DFT results

FeSi, slab cut parallel to the (10$\bar{1}$0) plane, about 7 Å thick / vdW-DF-cx / magnetization M 0.30 μB per atom
hcp Ni in #194, (10$\bar{1}$0)-oriented surface, 8.5 Å film / r²SCAN+rVV10 / magnetization M 0.75 μB per atom
PtNi$_{3}$ in #15, (001)-oriented surface, 7.3 Å film / LDA / magnetization M 0.62 μB per atom
Sm in #194 / GGA-PBE / magnetization M 6.62 μB per atom